Calculated properties

r2SCAN gives IrNi5 (P-62m) (+0.75% biaxial strain parallel to (0001)) a density of states within about 0.2 eV of the Fermi energy of 1.245 states/eV per atom, a spin polarization around the Fermi energy of -74.85 %, a maximum local spin moment of 0.873 μB, an orbital magnetic moment of the most magnetic element of 0.115 μB, an E_strain of 2.043 meV atom⁻¹ and a mean in-plane normal stress in the tension-positive convention of 3.255 GPa. PBEsol gives NiPt2Sc (I4/mmm) a bulk modulus B of 198 GPa. mTASK gives CdHgS2 (Pna21) (+1.5% biaxial strain in the (001) plane) an effective mass of electrons of 0.16 mₑ. PET-MAD-S 1.6 (machine-learned potential) predicts that S6SeSn7 (R-3) has an elastic stiffness coefficient c44 of 34.07 GPa, a Poisson's ratio (Hill) of 0.201, a polycrystalline longitudinal sound velocity of 3.526 km/s, a S-wave velocity of the polycrystalline material of 2.156 km/s and an elastic Debye temperature θ_D of 241.6 K. PBEsol predicts that H5IrSr2 (I4mm) has a calculated smallest direct gap of 0.671 eV. PET-OMat-S (machine-learned potential) gives AgAlGaPd5 (I4mm) an elastic stiffness coefficient c44 of 68.43 GPa, a Poisson's ratio (Hill) of 0.354, a polycrystalline longitudinal sound velocity of 4.440 km/s, a S-wave velocity of the polycrystalline material of 2.108 km/s and an elastic Debye temperature θ_D of 284.7 K. MS1 predicts that Cd2Mg5S4Se3 (R3m) has an effective mass of electrons of 0.29 mₑ. PET-OMAD-S (machine-learned potential) gives Mo2Ru3 (P3m1) a cell volume per atom of 14.1 Å^3/atom.